Crystal	Symmetry	Theory	Bulk modulus [GPa]
HfMnRu2	P4/mmm	MACE-MPA-0 (machine-learned potential)	203
Pb5Sn3	R3m	SevenNet-l3i5 (machine-learned potential)	29
Sr2CaAl	P4mm	DFT (PBEsol)	20
HfB	Cmcm	DFT (r2SCAN)	207
AgSbO3	C2/m	PET-OMAD-S (machine-learned potential)	91
Ba3ZrSnPbO9	P3m1	MACE-MPA-0 (machine-learned potential)	127
ordered MgSiP0.5Sb1.5	C2	DFT (PBEsol)	52
Y2SbO2	I4/mmm	SevenNet-l3i5 (machine-learned potential)	75